DFT results

Hg3MgSe4Te2Zn2 [Cm] was studied in r²SCAN, where its calculated energy band gap equals 0.66 eV.